Calculated properties

Tm3InC [#221] by DFT-r2SCAN → volume 22 Å3/atom
DyICl2 [#12] by r2SCAN+rVV10 (remark: 4f moments left out) → net magnetic moment μ 0.0 Bohr magnetons per atom
double perovskite Ba2YIrO6 by DFT-r2SCAN → inverse absorption coefficient α⁻¹ at 30.4 nm from time-dependent density functional theory 18.5 nm, inverse absorption coefficient α⁻¹ at 58.4 nm from time-dependent density functional theory 5.2 nm, TDDFT reflectance at 30.4 nm 1.94 %, TDDFT reflectance at 58.4 nm 14.7 %
Pd3Zn4 [R-3] by DFT-r2SCAN → net magnetic moment μ 0.0 Bohr magnetons per atom
Zn3BeSe4 [#121] by r2SCAN+rVV10 → shear modulus G 35 GPa, Young's modulus of elasticity 90 GPa
CaCu5-type SrCu5 by phonons alone in r2SCAN, at 300 K → electron mean free path λ at room temperature (r2SCAN, with any SOC correction) 12.3 nm, phonon-limited electrical resistivity at room temperature (r2SCAN, including any spin-orbit correction) 10.36 μΩ cm
pyrite-type MgSe2 by r2SCAN, harmonic → r2SCAN phonon cutoff frequency ω_max 296 cm-1, lowest wavenumber of the cell-doubling phonons calculated with r2SCAN (negative if imaginary) 61 cm-1, ratio of the upper to the lower edge of the first phononic band gap (r2SCAN, 1 if gapless) 1.393
Mg3Se2S [Cmc21] by DFT-HSE06 → high-frequency dielectric constant 4.05, lowest zone-center optical phonon frequency 67 cm-1, maximum zone-center phonon frequency with LO-TO splitting 389 cm-1
Ga2Se5 [#12] by r2SCAN+rVV10 → volume 25 Å3/atom
cubic CaAuBi by DFT-PBEsol → shear modulus G 28 GPa, Young's modulus of elasticity 72 GPa
Ti3VMo [#160] by DFT-r2SCAN → shear modulus G 45 GPa, Young's modulus of elasticity 121 GPa
KTb2CuTe4 [#63] by DFT-r2SCAN → shear modulus G 20 GPa, Young's modulus of elasticity 52 GPa
Pd5Te6(021) slab [#12] by DFT-r2SCAN → WF 4.7 eV
Cu2CdGeTe3S [#8] by r2SCANh → formation enthalpy -0.3 eV per atom
Sr7Mn7O20 [P2/m] by r2SCAN+U → net magnetic moment μ 0.0 Bohr magnetons per atom
HgTl6 [#148] by DFT-r2SCAN → net magnetic moment μ 0.0 Bohr magnetons per atom